Computed values

r²SCAN gives a rhombohedral lanthanum ruthenium silicide La2RuSi(11-20) slab (R3m, rhombohedral) (thickness t = 4.2 Å) a surface energy of 0.95 J/m2. r²SCAN gives rhombohedral Y-Ni-Ga-Al compound YNi4Ga2Al (R-3m, rhombohedral) a theoretical band gap of 0.00 eV. HSE gives the Te_{I} defect in trigonal thorium lead iodide ThPbI6 (P-31c, trigonal) (1/24 substitution) a lattice constant a of 7.842 Å, a lattice constant c of 14.14 Å, a mean distance from the doped site to its 2 nearest neighbours of 3.134 Å and a change in volume per atom of 0.115 %. MACE-MPA-0 (machine-learned potential) gives tetragonal Mo-Rh-Pt compound MoRhPt (I4mm, tetragonal) a bulk modulus of 259 GPa. LDA gives the P_{O} defect in hexagonal lanthanum tin oxide La5Sn3O (P63/mcm, hexagonal) (1/4 substitution) a density of states within about 0.4 eV of the Fermi level of 0.713 states/eV per atom. r²SCAN predicts that a (100) film of MgNi2Si2 (about 11 Å thick (on the ordered crystal's own axes), with Sc for the outermost Mg) has a work function of 4.59 eV. GGA-PBEsol predicts that a rhombohedral magnesium hafnium arsenide MgHfAs2(10-10) slab (R-3m, rhombohedral) (thickness t = 5.5 Å) has an ionization energy of 4.10 eV. r²SCAN gives tetragonal Sr-Mg-In compound Sr2MgIn2 (P4/mbm, tetragonal) a volume of 33.4 Å³/atom. GGA-PBEsol predicts that a (001) surface slab of Ca-Mg-Rh compound Ca8Mg2Rh (thickness: approx. 13 Å, indexing: ordered cell, substitution: Sr for outermost Ca) has a theoretical band gap of 0.00 eV. LDA gives the (110) surface of MoMn2Al (Fm-3m) (4.1 Å film) (remark: doubtful) a density of states within about 0.2 eV of the Fermi level of 1.094 states/eV per atom, a spin polarisation near the Fermi level of -10.67 % and a largest spin moment on one atom of 3.507 μB. SCAN predicts that β-tungsten disilicide has an energy of formation of -0.20 eV/atom. Measurements on WSi2 (I4/mmm) find a formation enthalpy of -93.5 kJ/mol (298 K). r²SCAN predicts that a tetragonal Ti-Ta-Bi compound Ti2TaBi(110) slab (P4/mmm, tetragonal) (thickness t = 7.4 Å) has a work function of 4.20 eV. r²SCAN predicts that a (11-20) surface slab of platinum zinc aluminum silicide Pt2Zn4AlSi (thickness: approx. 10 Å, indexing: ordered cell, substitution: Ni for outermost Pt) has a density of states within about 0.2 eV of the Fermi level of 0.283 states/eV per atom. r²SCAN predicts that tetragonal neptunium palladium silicide NpPd2Si2 (I4/mmm, tetragonal) (remark: not the ground state) has a net moment of 0.79 μB/atom. PBEsol+U gives a (110)-oriented surface of cubic potassium hexafluoronickelate(IV) (Fm-3m, cubic) (thickness t = 11.4 Å) (remark: doubtful: it includes the strain energy of another functional's geometry) a surface energy of 0.19 J/m2. r²SCAN+D4+SOC gives the Ga_{Al} (q = 0) defect in monoclinic AlAs2Ga3Sb2 (C2, monoclinic) (pure-element reservoirs, 32-atom supercell) (remark: doubtful: it includes the strain energy of another functional's geometry) a defect formation energy of 0.18 eV. LDA gives an atomically thin sheet of monoclinic BrISc (P21/m, monoclinic) (1L nanosheet) a work function of 3.42 eV. MACE-MPA-0 (machine-learned potential) gives tetragonal AsCa4K4P3 (I4mm, tetragonal) an energy of formation of -0.81 eV/atom. HSE predicts that tetragonal Sr-Pt-Zn-In compound SrPt2ZnIn (I-4m2, tetragonal) has a density of states within about 0.4 eV of the Fermi level of 0.357 states/eV per atom. HSE predicts that the V_{Cl} (q = 0) defect (site 3 of 3) in monoclinic mercury indium aluminum chloride Hg2InAlCl4 (Cm, monoclinic) (32 atoms/cell) has a theoretical widest gap near the Fermi level of 1.000 eV and a theoretical gap between filled and empty levels of 0.000 eV. PET-MAD-S 1.6 (machine-learned potential) predicts that a tetragonal Sr-Ta-Ir compound SrTaIr(100) slab (P4/nmm, tetragonal) (thickness t = 11.3 Å) has a surface energy of 1.53 J/m2. HSE gives monoclinic AgGaHg2S3Se (Cm, monoclinic) an energy of formation of -0.42 eV/atom. GGA-PBEsol gives MgTi2Pt2 (P4/mbm) a density of states within about 0.2 eV of the Fermi level of 0.783 states/eV per atom. r²SCAN+rVV10 predicts that a neutral Se-on-Pb antisite (site 4 of 6) in Pb6SnSe4Te3 (Cm) (42-atom cell, from the pure elements) (remark: doubtful: it includes the strain energy of another functional's geometry) has a defect formation energy of 2.47 eV. HSE gives the (010) surface of CoTiRhSe4 (Cm) (7.0 Å film) a net moment of 0.29 μB/atom. r²SCAN predicts that the Ta_{Nb} defect (next to 3 Nb, 1 Ru and 12 V) in rhombohedral Nb-V-Ru compound Nb3V8Ru (R3m, rhombohedral) (dopant: Ta, 11.1%) has a density of states within about 0.4 eV of the Fermi level of 0.788 states/eV per atom. r²SCAN-L gives tetragonal uranium oxytelluride (P4/nmm, tetragonal) (remark: doubtful) a density of states within about 0.4 eV of the Fermi level of 0.905 states/eV per atom and a spin polarisation near the Fermi level of 87.29 %. GGA-PBEsol predicts that NiPd7B4 (Cm) (remark: doubtful: the cell and its end members may not have kept one structure) has an energy of mixing from Pd2B and Ni2B in the Pnnm structure of 36.35 meV/atom. r²SCAN gives SrNiAs2 (Cmcm) (remark: doubtful) a density of states within about 0.2 eV of the Fermi level of 0.323 states/eV per atom. r²SCAN gives the V_{Ca} (q = 0) defect in tetragonal calcium indium nitride CaInN (P4/nmm, tetragonal) (pure-element reservoirs, 24-atom supercell) a defect formation energy of 5.38 eV. r²SCAN gives a neutral I vacancy in Rb2ThCl2I4 (C2/m) (36-atom cell) a net spin moment of the cell of 1 μB and a largest spin moment on one atom of 0.356 μB. r²SCAN gives a neutral Cu-on-Y antisite in YAgCuIn (F-43m) (32-atom cell) a mean outward shift of the defect site's first shell of neighbours of -0.395 Å and a largest shift of a host atom of 0.408 Å.